Simulation summary

Q: What does SOGGA give for tetragonal V₅GaGe₂ in I4/mcm (remark: doubtful: it includes the strain energy of another functional's geometry)?
A: The energy of formation is -0.43 eV per atom.

Q: What does r2SCAN give for trigonal Y₃ZnAl₂ in P-3m1?
A: The energy of formation is -0.45 eV per atom.

Task: estimate the r2SCAN result for hexagonal HfSi₂ in P6₂22.
Answer: energy of formation -0.46 eV per atom

Q: What does PET-OMAD-S (machine-learned potential) give for Zn4P2SbAs5 in Cm?
A: The energy of formation is -0.03 eV per atom.

Task: estimate the SevenNet-0 (machine-learned potential) result for tetragonal VMo₄Si₁₀ in I4/mmm.
Answer: energy of formation -0.54 eV per atom

Task: estimate the HSE06 result for hexagonal Y₃NiAl₃Ge₂ in P-62m (remark: doubtful: it includes the strain energy of another functional's geometry).
Answer: energy of formation -0.84 eV per atom

Task: estimate the SCAN result for hexagonal NaBeP in P-6m2 (remark: doubtful: it includes the strain energy of another functional's geometry).
Answer: energy of formation -0.58 eV per atom

Q: What does LDA give for monoclinic Pb₄SnSe₄Te in Cm (remark: doubtful: it includes the strain energy of another functional's geometry)?
A: The energy of formation is -0.47 eV per atom.

Task: estimate the r2SCAN result for monoclinic Au₈Sn₂SiGeSb₄ in C2/m.
Answer: energy of formation 0.03 eV per atom

Q: What does optB88-vdW give for rhombohedral VTa₃NbC₅ in R3m (remark: doubtful: it includes the strain energy of another functional's geometry)?
A: The energy of formation is -0.67 eV per atom.

Task: estimate the HSE06 result for tetragonal MnAlSi in P4/nmm (remark: doubtful: it includes the strain energy of another functional's geometry).
Answer: energy of formation -0.01 eV per atom

Q: What does r²SCAN+D3(BJ) give for a nanosheet of monoclinic VSnS₂Se₂ in Pm (1-layer slab)?
A: The energy of formation is -0.57 eV per atom.